Calculations on a surface Ti atom (bonded to 5 N, and to C of the adsorbate; 0.1 Å below the adsorbate-free surface's top heavy atom) beside the adsorbed product of the step CCTBA → CO* + C11H10Co2O5* (CCTBA dissociates at its Co-C bond) on bare TiN(100) (coverage 0.86 per nm²) with RPBE ΔSCF on r2SCAN+rVV10 geometries (remark: its lab check passed, but had no case like this; its calibration, in a metal, may not carry over; the product may have lower forms) yield a Ti 2p3/2 core-level binding energy (CLBE, Fermi-level reference, aligned to one measured peak) of 454.65 eV.
With PBEsol ΔSCF on r2SCAN+rVV10 geometries, we obtain for a surface Ti atom (bonded to 5 O, and to O of the adsorbate; 0.7 Å below the adsorbate-free surface's top heavy atom) beside intact adsorbed acetic acid on bare anatase TiO2(101) (coverage 0.86 per nm²) (remark: its calibration, in a metal, may not carry over; less sure for a transition metal in a compound) a Ti 2p3/2 BE (vs. E_vac of the adsorbate-free surface, one-point calibration to experiment) of 463.12 eV.